First-principles data

We ran HSE on Fe_{Hf} in m-hafnium(IV) oxide (charge +1, spin 5/2, about C1 symmetry, nucleus: O with 1 Fe at 1.80 Å and 2 Hf at 2.15 to 2.19 Å, 1.8 Å from the atom with the most spin) and found that its ¹⁷O isotropic hyperfine coupling constant is -6.53 MHz, its anisotropic ¹⁷O hyperfine coupling constant b (A∥ = a + 2b) is -4.16 MHz, its electric quadrupole interaction constant eQV_zz/h of O-17 is -5.31 MHz, its η is 0.22, its Voronoi atomic spin population ρ is 0.121 electrons and its integrated s spin density inside the atomic PAW sphere is 0.004 electrons.
When P_{O} in α-quartz silicon(IV) oxide (charge 0, spin 1/2, about C1 symmetry, nucleus: O with 2 Si at 1.61 Å, 3.13 Å from the atom with the most spin) is calculated with HSE, the ¹⁷O isotropic hyperfine coupling constant is -4.08 MHz, the anisotropic ¹⁷O hyperfine coupling constant b (A∥ = a + 2b) is -3.56 MHz, the electric quadrupole interaction constant eQV_zz/h of O-17 is -5.14 MHz, the η is 0.26, the Voronoi atomic spin population ρ is 0.023 electrons and the integrated s spin density inside the atomic PAW sphere is 0.001 electrons.